Relaxed structures from a DFT study of Zr at the coincidence interface of Ru(0001) with N-terminated TiN(111)

They can include metastable forms and reference structures, such as a clean host or a free molecule. Learned potentials proposed many of the starting structures, and made any amorphous part.

A periodic cell (N52Ru95Ti39Zr), relaxed in r2SCAN with the first 42 atoms held:
187
Lattice="10.8172 0 0 -5.4086 9.368 0 0 0 21.232" pbc="T T T"
Ti 9.142 0.447 17.533
Ti 2.053 4.12 17.533
Ti -0.006 6.266 17.526
Ti 2.904 6.96 17.526
Ti -2.039 8.423 17.533
Ti 0.849 9.133 17.526
Ti 4.146 1.973 17.613
Ti 7.047 2.635 17.568
Ti -0.863 3.334 17.613
Ti 4.995 4.84 17.568
Ti -2.886 5.515 17.568
Ti 5.872 7.684 17.613
Ti 1.249 1.207 17.658
N 6.658 4.33 18.434
N 5.812 1.442 18.498
N 8.687 2.13 18.496
N 3.737 3.673 18.496
N -1.236 5.042 18.498
N 4.58 6.506 18.498
N -3.269 7.188 18.496
N 1.652 5.78 18.646
N -0.401 7.94 18.646
N 2.496 8.638 18.646
N 2.963 0.699 18.653
N 0.832 2.946 18.653
N 5.36 9.345 18.653
Ru 1.287 4.35 20.306
Ru -1.457 8.971 20.306
Ru 3.917 9.037 20.306
Ru 2.669 1.918 20.371
Ru 5.381 1.933 20.412
Ru 8.085 2.048 20.424
Ru -0.076 2.082 20.371
Ru 3.967 4.235 20.424
Ru 6.658 4.33 20.426
Ru -1.445 4.423 20.412
Ru 2.571 6.641 20.393
Ru 5.22 6.634 20.412
Ru -2.897 6.708 20.424
Ru -0.116 6.714 20.393
Ru -4.254 8.991 20.371
Ru 1.291 9.004 20.393
Ru -0.092 0.434 1.205
Ru 2.61 0.413 1.205
Ru 5.311 0.41 1.22
Ru 8.028 0.424 1.21
Ru 3.967 2.748 1.236
Ru -1.423 2.773 1.236
Ru 1.274 2.762 1.208
Ru -2.799 5.108 1.247
Ru -0.073 5.102 1.222
Ru 2.619 5.101 1.212
Ru 5.321 5.098 1.248
Ru 1.263 7.449 1.209
Ru -4.16 7.459 1.237
Ru -1.444 7.45 1.211
Ru 3.962 7.462 1.221
Ru 6.678 2.77 1.255
Ru 1.288 4.321 3.339
Ru -0.072 6.662 3.34
Ru 2.634 6.657 3.342
Ru -4.131 9.002 3.349
Ru -1.424 8.994 3.338
Ru 1.284 9.004 3.347
Ru 3.984 9.005 3.334
Ru -0.062 1.982 3.352
Ru 2.637 1.972 3.351
Ru 5.349 1.972 3.356
Ru 8.045 1.983 3.353
Ru -1.422 4.329 3.364
Ru 3.992 4.312 3.365
Ru 6.692 4.316 3.364
Ru -2.777 6.661 3.351
Ru 5.329 6.656 3.351
Ru -0.045 0.403 5.481
Ru 2.658 0.416 5.487
Ru 5.36 0.406 5.504
Ru 8.061 0.393 5.488
Ru -1.394 2.754 5.484
Ru 1.303 2.754 5.494
Ru 4.003 2.757 5.488
Ru 6.708 2.754 5.534
Ru -2.745 5.092 5.498
Ru -0.047 5.09 5.522
Ru 2.66 5.096 5.518
Ru 5.363 5.096 5.504
Ru -4.1 7.438 5.49
Ru -1.396 7.437 5.509
Ru 1.302 7.439 5.514
Ru 4.011 7.433 5.51
Ru -0.024 1.958 7.591
Ru 2.677 1.969 7.6
Ru 5.376 1.964 7.638
Ru 8.088 1.96 7.598
Ru 1.328 4.307 7.622
Ru 4.058 4.311 7.647
Ru 6.729 4.312 7.645
Ru -2.736 6.63 7.621
Ru -0.021 6.639 7.645
Ru 5.387 6.637 7.636
Ru 2.667 6.655 7.644
Ru -4.081 8.992 7.597
Ru -1.384 8.995 7.619
Ru 4.03 8.995 7.595
Ru -1.395 4.303 7.655
Ru 1.31 9.001 7.658
Ru -0.019 0.353 9.647
Ru 8.109 0.262 9.699
Ru 5.34 0.372 9.743
Ru 2.69 0.466 9.653
Ru -1.332 2.668 9.664
Ru 1.278 2.743 9.651
Ru 3.935 2.838 9.704
Ru -0.029 5.063 9.735
Ru 2.666 5.116 9.691
Ru -3.979 7.435 9.67
Ru 1.327 7.42 9.719
Ru 4.079 7.403 9.67
Ru -1.332 7.452 9.668
Ru -2.616 5.12 9.784
Ru 5.38 5.189 9.809
Zr 6.801 2.683 10.05
N 6.597 4.386 11.396
N 1.588 5.795 11.418
N 5.759 1.45 11.526
N 8.616 2.206 11.48
N -1.283 5.097 11.474
N 4.504 6.486 11.487
N -0.436 7.963 11.478
N 2.444 8.643 11.499
N 10.74 0.049 11.625
N 2.878 0.708 11.634
N 0.797 2.925 11.601
N 3.671 3.603 11.573
N -3.401 7.249 11.601
Ti -0.499 1.749 12.479
Ti 2.439 2.394 12.507
Ti 3.245 5.281 12.545
Ti 6.157 6.029 12.522
Ti -1.719 6.787 12.525
Ti 4.096 8.181 12.534
Ti -3.822 8.92 12.497
Ti 4.559 0.247 12.568
Ti 7.459 0.955 12.56
Ti 5.307 3.127 12.628
Ti 8.291 3.918 12.553
Ti 0.366 4.611 12.568
Ti 1.209 7.456 12.575
N 9.117 0.493 13.846
N 7.032 2.668 13.831
N -0.885 3.382 13.829
N 2.03 4.102 13.85
N 4.955 4.828 13.83
N -2.948 5.549 13.828
N -0.039 6.267 13.826
N 2.881 6.977 13.826
N 0.799 9.145 13.836
N 1.201 1.222 13.882
N 4.115 1.94 13.867
N 5.791 7.704 13.855
N -2.111 8.428 13.866
Ti 8.697 2.176 15.037
Ti 6.632 4.339 15.031
Ti -1.253 5.068 15.041
Ti 1.639 5.803 15.043
Ti 4.531 6.506 15.032
Ti -3.344 7.217 15.044
Ti -0.421 7.921 15.04
Ti 2.45 8.652 15.039
Ti 10.785 0.014 15.066
Ti 2.896 0.749 15.072
Ti 5.801 1.441 15.057
Ti 0.789 2.903 15.063
Ti 3.702 3.631 15.052
N 7.479 0.967 16.243
N 5.384 3.134 16.223
N 8.306 3.856 16.218
N 3.299 5.298 16.246
N 6.221 6.027 16.219
N -1.678 6.748 16.242
N 4.56 0.252 16.258
N -0.423 1.693 16.282
N 2.463 2.401 16.289
N 0.399 4.577 16.257
N 1.233 7.457 16.265
N 4.142 8.179 16.253
N -3.77 8.913 16.281

A periodic cell (N52Ru95Ti39Zr), relaxed in r2SCAN with the first 42 atoms held:
187
Lattice="10.8172 0 0 -5.4086 9.368 0 0 0 21.232" pbc="T T T"
Ti 9.142 0.447 17.533
Ti 2.053 4.12 17.533
Ti -0.006 6.266 17.526
Ti 2.904 6.96 17.526
Ti -2.039 8.423 17.533
Ti 0.849 9.133 17.526
Ti 4.146 1.973 17.613
Ti 7.047 2.635 17.568
Ti -0.863 3.334 17.613
Ti 4.995 4.84 17.568
Ti -2.886 5.515 17.568
Ti 5.872 7.684 17.613
Ti 1.249 1.207 17.658
N 6.658 4.33 18.434
N 5.812 1.442 18.498
N 8.687 2.13 18.496
N 3.737 3.673 18.496
N -1.236 5.042 18.498
N 4.58 6.506 18.498
N -3.269 7.188 18.496
N 1.652 5.78 18.646
N -0.401 7.94 18.646
N 2.496 8.638 18.646
N 2.963 0.699 18.653
N 0.832 2.946 18.653
N 5.36 9.345 18.653
Ru 1.287 4.35 20.306
Ru -1.457 8.971 20.306
Ru 3.917 9.037 20.306
Ru 2.669 1.918 20.371
Ru 5.381 1.933 20.412
Ru 8.085 2.048 20.424
Ru -0.076 2.082 20.371
Ru 3.967 4.235 20.424
Ru 6.658 4.33 20.426
Ru -1.445 4.423 20.412
Ru 2.571 6.641 20.393
Ru 5.22 6.634 20.412
Ru -2.897 6.708 20.424
Ru -0.116 6.714 20.393
Ru -4.254 8.991 20.371
Ru 1.291 9.004 20.393
Ru -0.108 0.437 1.209
Ru 2.595 0.419 1.209
Ru 5.292 0.414 1.219
Ru 8.014 0.43 1.207
Ru -1.439 2.776 1.237
Ru 1.259 2.769 1.209
Ru 3.949 2.751 1.237
Ru 6.662 2.775 1.246
Ru -2.815 5.113 1.246
Ru -0.086 5.107 1.218
Ru 2.6 5.105 1.208
Ru 5.306 5.104 1.246
Ru -4.175 7.465 1.238
Ru -1.461 7.457 1.207
Ru 1.248 7.453 1.217
Ru 3.947 7.471 1.219
Ru 5.313 1.984 3.35
Ru 8.012 1.993 3.346
Ru 1.255 4.331 3.347
Ru 3.957 4.323 3.347
Ru -2.815 6.671 3.346
Ru -0.106 6.672 3.342
Ru 2.601 6.669 3.341
Ru 5.298 6.665 3.35
Ru -1.458 9.005 3.348
Ru 1.251 9.015 3.341
Ru 3.947 9.02 3.347
Ru -0.099 1.992 3.355
Ru 2.602 1.98 3.355
Ru -1.457 4.339 3.351
Ru 6.657 4.33 3.357
Ru -4.167 9.014 3.354
Ru -0.105 0.425 5.5
Ru 2.602 0.429 5.501
Ru 5.291 0.433 5.499
Ru 8.012 0.427 5.494
Ru -1.455 2.763 5.493
Ru 1.244 2.771 5.501
Ru 3.944 2.771 5.492
Ru 6.65 2.776 5.498
Ru -2.812 5.105 5.499
Ru -0.104 5.099 5.5
Ru 2.597 5.108 5.494
Ru 5.311 5.113 5.499
Ru -4.157 7.459 5.493
Ru -1.46 7.457 5.494
Ru 1.246 7.453 5.529
Ru 3.962 7.462 5.498
Ru -0.104 1.984 7.608
Ru 2.596 1.989 7.608
Ru 5.306 2.002 7.631
Ru 7.99 2.003 7.625
Ru -1.471 4.324 7.63
Ru 1.258 4.338 7.614
Ru 3.974 4.337 7.624
Ru -2.814 6.649 7.625
Ru -0.106 6.664 7.613
Ru 2.607 6.676 7.611
Ru 5.315 6.662 7.629
Ru -4.159 9.017 7.608
Ru -1.456 8.999 7.615
Ru 1.24 9.019 7.613
Ru 3.939 9.02 7.614
Ru 6.655 4.33 7.672
Ru -0.088 0.377 9.66
Ru 8.014 0.422 9.687
Ru 2.632 0.468 9.661
Ru 5.268 0.513 9.693
Ru -1.489 2.682 9.683
Ru 1.196 2.78 9.66
Ru 3.894 2.84 9.682
Ru -0.165 5.038 9.691
Ru 2.594 5.109 9.686
Ru 4.045 7.439 9.69
Ru -4.072 7.468 9.682
Ru -1.46 7.458 9.688
Ru 6.588 2.725 9.776
Ru -2.74 5.073 9.774
Ru 5.299 5.191 9.773
Zr 1.247 7.453 10.003
N 6.659 4.329 11.291
N 5.849 1.421 11.486
N -1.232 5.087 11.487
N 1.652 5.813 11.502
N 4.542 6.487 11.486
N -0.373 7.929 11.5
N 2.469 8.622 11.5
N 10.786 0.021 11.631
N 2.919 0.693 11.631
N 8.768 2.158 11.567
N 0.861 2.912 11.632
N 3.722 3.592 11.567
N -3.329 7.245 11.566
Ti 7.528 0.962 12.542
Ti -0.395 1.718 12.512
Ti 2.514 2.379 12.51
Ti 5.422 3.098 12.485
Ti 8.348 3.877 12.485
Ti 3.306 5.263 12.541
Ti 6.21 6.022 12.483
Ti -1.674 6.77 12.544
Ti -3.777 8.897 12.512
Ti 4.594 0.233 12.56
Ti 0.425 4.594 12.559
Ti 4.14 8.169 12.558
Ti 1.25 7.455 12.751
N 4.169 1.939 13.841
N 7.066 2.66 13.805
N -0.842 3.372 13.841
N 5.008 4.814 13.804
N -2.915 5.519 13.804
N 5.831 7.682 13.84
N 9.153 0.479 13.857
N 1.249 1.208 13.897
N 2.074 4.096 13.857
N -0.012 6.246 13.857
N 2.926 6.965 13.858
N -2.071 8.419 13.857
N 0.834 9.151 13.858
Ti 5.825 1.426 15.036
Ti 8.734 2.17 15.038
Ti 3.748 3.614 15.038
Ti 6.659 4.331 15
Ti -1.228 5.062 15.036
Ti 4.559 6.505 15.035
Ti -3.326 7.209 15.039
Ti 0.002 0.001 15.074
Ti 2.918 0.732 15.075
Ti 0.827 2.892 15.074
Ti 1.673 5.787 15.068
Ti -0.407 7.92 15.068
Ti 2.482 8.655 15.068
N 7.497 0.97 16.246
N 5.407 3.131 16.211
N 8.322 3.847 16.211
N 3.328 5.285 16.245
N 6.245 6.014 16.211
N -1.668 6.738 16.246
N 4.577 0.253 16.261
N -0.403 1.688 16.285
N 2.49 2.398 16.285
N 0.414 4.567 16.261
N 1.249 7.453 16.276
N 4.167 8.173 16.261
N -3.749 8.906 16.285

A periodic cell (N52Ru95Ti39Zr), relaxed in r2SCAN with the first 42 atoms held:
187
Lattice="10.8172 0 0 -5.4086 9.368 0 0 0 21.232" pbc="T T T"
Ti 9.142 0.447 17.533
Ti 2.053 4.12 17.533
Ti -0.006 6.266 17.526
Ti 2.904 6.96 17.526
Ti -2.039 8.423 17.533
Ti 0.849 9.133 17.526
Ti 4.146 1.973 17.613
Ti 7.047 2.635 17.568
Ti -0.863 3.334 17.613
Ti 4.995 4.84 17.568
Ti -2.886 5.515 17.568
Ti 5.872 7.684 17.613
Ti 1.249 1.207 17.658
N 6.658 4.33 18.434
N 5.812 1.442 18.498
N 8.687 2.13 18.496
N 3.737 3.673 18.496
N -1.236 5.042 18.498
N 4.58 6.506 18.498
N -3.269 7.188 18.496
N 1.652 5.78 18.646
N -0.401 7.94 18.646
N 2.496 8.638 18.646
N 2.963 0.699 18.653
N 0.832 2.946 18.653
N 5.36 9.345 18.653
Ru 1.287 4.35 20.306
Ru -1.457 8.971 20.306
Ru 3.917 9.037 20.306
Ru 2.669 1.918 20.371
Ru 5.381 1.933 20.412
Ru 8.085 2.048 20.424
Ru -0.076 2.082 20.371
Ru 3.967 4.235 20.424
Ru 6.658 4.33 20.426
Ru -1.445 4.423 20.412
Ru 2.571 6.641 20.393
Ru 5.22 6.634 20.412
Ru -2.897 6.708 20.424
Ru -0.116 6.714 20.393
Ru -4.254 8.991 20.371
Ru 1.291 9.004 20.393
Ru 2.622 0.443 1.204
Ru 5.324 0.441 1.22
Ru -0.08 0.465 1.209
Ru 8.042 0.455 1.21
Ru -1.411 2.802 1.245
Ru 1.284 2.795 1.205
Ru 3.979 2.779 1.238
Ru 6.69 2.803 1.246
Ru -2.79 5.137 1.247
Ru -0.059 5.133 1.219
Ru 2.628 5.133 1.213
Ru -4.148 7.489 1.238
Ru -1.435 7.482 1.208
Ru 1.277 7.479 1.206
Ru 3.973 7.499 1.222
Ru 5.335 5.131 1.25
Ru -2.759 6.728 3.348
Ru -0.046 6.73 3.331
Ru 2.658 6.728 3.344
Ru -4.11 9.069 3.349
Ru -1.402 9.064 3.331
Ru 1.311 9.07 3.335
Ru 2.661 2.04 3.352
Ru 5.37 2.042 3.35
Ru -0.041 2.054 3.363
Ru 8.073 2.051 3.352
Ru -1.396 4.394 3.354
Ru 1.31 4.39 3.352
Ru 4.012 4.383 3.353
Ru 6.715 4.387 3.37
Ru 5.352 6.723 3.356
Ru 4.006 9.079 3.351
Ru -0.01 0.507 5.491
Ru 2.699 0.52 5.478
Ru 5.404 0.527 5.495
Ru 8.108 0.525 5.51
Ru -1.359 2.867 5.528
Ru 1.35 2.867 5.489
Ru 4.051 2.869 5.491
Ru 6.753 2.872 5.491
Ru -2.712 5.205 5.491
Ru 0.006 5.214 5.5
Ru 2.696 5.208 5.517
Ru 5.412 5.214 5.519
Ru -4.06 7.551 5.495
Ru -1.351 7.553 5.489
Ru 1.35 7.556 5.507
Ru 4.052 7.558 5.527
Ru 0.026 2.101 7.603
Ru 2.742 2.102 7.584
Ru 5.44 2.125 7.615
Ru 8.131 2.124 7.645
Ru -1.329 4.468 7.62
Ru 1.363 4.451 7.637
Ru 4.098 4.462 7.624
Ru -2.677 6.784 7.609
Ru 0.034 6.798 7.627
Ru 2.728 6.804 7.641
Ru 5.432 6.794 7.642
Ru -4.025 9.139 7.592
Ru -1.331 9.138 7.592
Ru 1.385 9.155 7.647
Ru 6.8 4.455 7.664
Ru 4.061 9.169 7.651
Ru 2.754 0.579 9.646
Ru 1.445 2.876 9.645
Ru 0.064 0.44 9.673
Ru 5.445 0.66 9.665
Ru 4.051 2.977 9.671
Ru -2.616 5.326 9.727
Ru 2.716 5.261 9.678
Ru -3.928 7.586 9.657
Ru -1.222 7.633 9.675
Ru 4.108 7.563 9.693
Ru 1.431 7.651 9.693
Ru 8.123 0.55 9.809
Ru 6.701 2.973 9.751
Ru 0.155 5.342 9.778
Ru 5.469 5.316 9.781
Zr -1.158 2.964 10.044
N 6.535 4.26 11.428
N -1.316 4.88 11.35
N 1.569 5.693 11.438
N 8.63 1.962 11.549
N 0.681 2.786 11.547
N 4.485 6.407 11.457
N 2.433 8.543 11.453
N 2.827 0.656 11.639
N 5.766 1.318 11.564
N 3.653 3.527 11.583
N -3.445 7.148 11.578
N -0.486 7.835 11.557
N 5.326 9.312 11.621
Ti 4.491 0.132 12.506
Ti 2.384 2.341 12.504
Ti 5.32 2.991 12.48
Ti 6.125 5.913 12.53
Ti -1.763 6.62 12.457
Ti -3.838 8.814 12.507
Ti 7.432 0.844 12.603
Ti -0.475 1.581 12.647
Ti 8.191 3.764 12.586
Ti 0.347 4.506 12.559
Ti 3.231 5.208 12.553
Ti 1.179 7.378 12.569
Ti 4.09 8.073 12.559
N 7 2.586 13.828
N -0.908 3.305 13.841
N 2 4.027 13.836
N 4.928 4.756 13.829
N -2.968 5.46 13.806
N -0.066 6.18 13.812
N 2.855 6.906 13.825
N 0.762 9.062 13.847
N 9.093 0.402 13.875
N 1.196 1.148 13.895
N 4.092 1.879 13.857
N 5.775 7.626 13.854
N -2.131 8.347 13.852
Ti 5.776 1.389 15.037
Ti 3.688 3.58 15.041
Ti 6.599 4.279 15.018
Ti -1.274 4.993 15.028
Ti 1.622 5.738 15.035
Ti 4.51 6.468 15.049
Ti -3.361 7.142 15.022
Ti -0.443 7.856 15.028
Ti 2.443 8.587 15.044
Ti 2.858 0.694 15.069
Ti 8.692 2.117 15.065
Ti 0.771 2.851 15.082
Ti 5.363 9.317 15.09
N 4.546 0.209 16.246
N 7.46 0.928 16.245
N 5.363 3.089 16.218
N 8.287 3.814 16.217
N 3.291 5.261 16.243
N 6.209 5.984 16.215
N -1.693 6.704 16.234
N -0.431 1.658 16.297
N 2.461 2.366 16.287
N 0.385 4.545 16.258
N 1.218 7.423 16.261
N 4.131 8.14 16.267
N -3.77 8.868 16.282

A periodic cell (N52Ru95Ti39Zr), relaxed in r2SCAN with the first 42 atoms held:
187
Lattice="10.8172 0 0 -5.4086 9.368 0 0 0 21.232" pbc="T T T"
Ti 9.142 0.447 17.533
Ti 2.053 4.12 17.533
Ti -0.006 6.266 17.526
Ti 2.904 6.96 17.526
Ti -2.039 8.423 17.533
Ti 0.849 9.133 17.526
Ti 4.146 1.973 17.613
Ti 7.047 2.635 17.568
Ti -0.863 3.334 17.613
Ti 4.995 4.84 17.568
Ti -2.886 5.515 17.568
Ti 5.872 7.684 17.613
Ti 1.249 1.207 17.658
N 6.658 4.33 18.434
N 5.812 1.442 18.498
N 8.687 2.13 18.496
N 3.737 3.673 18.496
N -1.236 5.042 18.498
N 4.58 6.506 18.498
N -3.269 7.188 18.496
N 1.652 5.78 18.646
N -0.401 7.94 18.646
N 2.496 8.638 18.646
N 2.963 0.699 18.653
N 0.832 2.946 18.653
N 5.36 9.345 18.653
Ru 1.287 4.35 20.306
Ru -1.457 8.971 20.306
Ru 3.917 9.037 20.306
Ru 2.669 1.918 20.371
Ru 5.381 1.933 20.412
Ru 8.085 2.048 20.424
Ru -0.076 2.082 20.371
Ru 3.967 4.235 20.424
Ru 6.658 4.33 20.426
Ru -1.445 4.423 20.412
Ru 2.571 6.641 20.393
Ru 5.22 6.634 20.412
Ru -2.897 6.708 20.424
Ru -0.116 6.714 20.393
Ru -4.254 8.991 20.371
Ru 1.291 9.004 20.393
Ru 2.587 0.432 1.207
Ru 5.289 0.428 1.219
Ru 8.007 0.444 1.22
Ru -0.113 0.452 1.206
Ru -1.444 2.788 1.236
Ru 1.252 2.78 1.208
Ru 3.946 2.764 1.238
Ru 6.655 2.787 1.247
Ru -2.82 5.125 1.243
Ru -0.092 5.12 1.22
Ru 2.596 5.12 1.212
Ru 5.3 5.118 1.246
Ru -4.18 7.477 1.234
Ru -1.466 7.468 1.206
Ru 1.244 7.464 1.206
Ru 3.941 7.481 1.218
Ru -1.465 4.369 3.349
Ru 1.245 4.357 3.342
Ru -2.825 6.697 3.344
Ru -0.117 6.699 3.333
Ru 2.59 6.699 3.348
Ru 5.285 6.693 3.349
Ru -4.178 9.04 3.349
Ru -1.471 9.034 3.334
Ru 1.24 9.043 3.34
Ru 3.937 9.046 3.342
Ru -0.112 2.019 3.362
Ru 2.591 2.009 3.352
Ru 5.302 2.008 3.362
Ru 8.002 2.017 3.353
Ru 3.944 4.354 3.351
Ru 6.645 4.36 3.355
Ru -0.12 0.471 5.488
Ru 2.582 0.48 5.487
Ru 5.28 0.476 5.501
Ru 7.986 0.471 5.534
Ru -1.468 2.815 5.482
Ru 1.22 2.812 5.499
Ru 3.924 2.821 5.493
Ru 6.624 2.827 5.487
Ru -2.825 5.154 5.488
Ru -0.118 5.156 5.513
Ru 2.577 5.166 5.512
Ru 5.288 5.164 5.5
Ru -4.174 7.498 5.491
Ru -1.468 7.494 5.497
Ru 1.234 7.493 5.497
Ru 3.93 7.494 5.502
Ru -0.142 2.036 7.609
Ru 2.569 2.052 7.601
Ru 5.275 2.059 7.618
Ru 7.966 2.072 7.601
Ru -1.484 4.399 7.631
Ru 1.231 4.382 7.615
Ru 3.941 4.406 7.62
Ru 6.632 4.404 7.647
Ru -2.825 6.707 7.626
Ru -0.108 6.738 7.646
Ru 5.285 6.732 7.638
Ru -4.171 9.068 7.588
Ru -1.496 9.065 7.587
Ru 1.216 9.069 7.63
Ru 3.928 9.071 7.614
Ru 2.571 6.768 7.661
Ru 2.612 0.53 9.649
Ru -0.051 0.426 9.653
Ru 5.218 0.562 9.656
Ru -1.475 2.812 9.68
Ru 1.168 2.812 9.659
Ru 3.863 2.926 9.674
Ru 6.496 2.897 9.739
Ru -0.153 5.149 9.692
Ru 2.516 5.218 9.681
Ru 5.268 5.265 9.746
Ru -4.083 7.528 9.681
Ru -1.428 7.547 9.677
Ru 3.983 7.474 9.721
Ru -2.783 5.123 9.766
Ru 1.194 7.515 9.804
Zr 7.948 0.601 9.996
N 6.009 1.345 11.435
N 6.673 4.298 11.359
N -1.216 5.051 11.482
N 1.687 5.743 11.513
N 4.561 6.452 11.487
N -0.353 7.886 11.469
N 2.497 8.514 11.53
N 2.944 0.663 11.623
N 8.742 2.071 11.563
N 0.881 2.875 11.638
N 3.77 3.531 11.6
N -3.33 7.216 11.555
N 5.384 9.357 11.623
Ti 4.628 0.189 12.529
Ti -0.387 1.681 12.507
Ti 2.534 2.342 12.512
Ti 5.469 3.03 12.462
Ti 8.377 3.83 12.477
Ti 0.455 4.567 12.54
Ti 3.341 5.219 12.534
Ti 6.241 5.968 12.488
Ti -1.661 6.731 12.522
Ti -3.757 8.87 12.508
Ti 1.268 7.396 12.621
Ti 4.165 8.115 12.568
Ti 7.524 0.919 12.758
N 4.195 1.9 13.838
N 7.083 2.63 13.831
N -0.834 3.337 13.839
N 5.019 4.78 13.812
N -2.9 5.496 13.797
N 0.002 6.211 13.839
N 5.842 7.657 13.847
N -2.057 8.39 13.844
N 9.188 0.446 13.886
N 1.266 1.18 13.89
N 2.09 4.064 13.863
N 2.935 6.929 13.854
N 0.837 9.098 13.858
Ti 3.763 3.592 15.035
Ti 6.675 4.288 14.989
Ti -1.223 5.033 15.032
Ti -3.31 7.183 15.033
Ti -0.382 7.903 15.036
Ti 2.93 0.703 15.067
Ti 5.822 1.404 15.06
Ti 8.757 2.145 15.069
Ti 0.842 2.868 15.074
Ti 1.682 5.761 15.057
Ti 4.583 6.482 15.051
Ti 2.491 8.612 15.078
Ti 5.413 9.351 15.072
N 5.411 3.112 16.217
N 8.335 3.836 16.218
N 3.335 5.268 16.24
N 6.254 5.999 16.209
N -1.658 6.722 16.237
N 4.58 0.229 16.261
N 7.502 0.949 16.254
N -0.389 1.675 16.295
N 2.499 2.383 16.282
N 0.423 4.557 16.256
N 1.252 7.433 16.274
N 4.174 8.152 16.266
N -3.736 8.888 16.283
